First-principles data

formula; symmetry; case; method; remark; result
Si7C; P-43m; -1.6% biaxial strain parallel to (111); GGA-PBEsol; -; calculated band gap 0.00 eV
AlInN2; Pm; Pm atomic arrangement with 56% mixed pairs; PET-OMAD-S (machine-learned potential); doubtful: the cells may differ in a second way, such as a distortion that only some of them made, so their differences needn't come from the stated change; volume 11.1 Å³/atom